First-principles data

| crystal | symmetry | case | method | remark | effective mass of electrons [m_0] | expt. |
|---|---|---|---|---|---|---|
| R-Nb2O5 | - | - | DFT-PBEsol | - | 0.59 | Nb2O5 (phase not stated): electron mass = 3 m_e (density-of-states) |
| ordered Ca0.5Ba0.5Hf0.5Zr0.5O3 | Pm | - | DFT-r2SCAN | - | 0.66 | - |
| NbHfBaKO6 | F-43m | - | DFT-PBEsol | - | 0.49 | - |
| In2GaAl2Sb5 | Imm2 | - | DFT (LDA) | - | 0.03 | - |
| mercury zinc sulfide (HgZn2S3) | P3m1 | - | DFT (LDA) | - | 0.09 | - |
| NaLiMg2F6 | Amm2 | - | optB88-vdW | - | 0.57 | - |
| In3BP4 | P-43m | - | DFT-PBEsol | - | 0.28 | - |
| Cd2SSe | Pm | -1.5% uniaxial strain along [100] | DFT-PBE | - | 0.09 | - |
| Ruddlesden–Popper Nb2SrLi2O7 | Cmcm | -0.5% uniaxial strain along [010] | DFT-PBEsol | - | 0.45 | - |
| HfMg2GeO6 | R3 | - | DFT-r2SCAN | - | 0.54 | - |
| BeBrCl | Ima2 | -1% uniaxial strain along [001] | DFT (LDA) | - | 0.33 | - |
| lead titanium oxide (Pb9TiO11) | P4 | -2.25% biaxial strain in the (001) plane | PBE+D3(BJ) | - | 0.53 | - |
| HfGeSi2O8 | Imm2 | +2% biaxial strain in the (001) plane, other dimensions held | DFT-PBEsol | - | 0.34 | - |
| cubic perovskite HfSnO3 | - | - | DFT-PBEsol | - | 0.24 | - |
| barium hafnium titanium oxide (Ba3Hf2TiO9) | P-3m1 | - | DFT-PBE | - | 0.68 | - |
| CaCO3 | Pnma | -1% biaxial strain in the (010) plane | PBE+D3(BJ) | - | 1.39 | - |
| ordered Ga0.5Al0.5P | P3m1 | -2.4% biaxial strain in the (11-20) plane | DFT (LDA) | doubtful | 0.32 | - |
| BaCaTiZrO6 | F-43m | - | DFT-r2SCAN | - | 0.64 | - |
| lanthanum yttrium lutetium oxide (La2YLuO6) | P3m1 | -2.25% biaxial strain in the (0001) plane, other dimensions held | DFT-PBEsol | doubtful | 1.15 | - |
| Ag2CO3 | P63/mmc | - | DFT-r2SCAN | - | 0.52 | - |
| Li8PbO6 | R-3 | -3% biaxial strain in the (11-20) plane | DFT-PBEsol | - | 0.72 | - |
| aluminum niobium oxide (AlNbO4) | P-421m | - | DFT-PBE | - | 2.34 | - |
| Cd7SeSTe5 | Cm | - | SCAN | - | 0.08 | - |
| ordered In1.5Al0.5O3 | R3 | - | DFT-PBE | - | 0.21 | - |